Y$_5$GeBi$_4$ in I4/m; r2SCAN+rVV10; interband ε2 (0.5 eV): 12; interband ε2 (0.75 eV): 26; interband ε2 (1 eV): 20; interband ε2 (1.25 eV): 15; interband ε2 (1.5 eV): 11; interband ε2 (2 eV): 8.8